DFT results

crystal	symmetry	functional	remark	Abbe number
Rb3NbS4	No. 217	an independent-particle absorption spectrum (r2SCAN+D3, shifted to HSE06's gap)	on HSE06's gap	10.8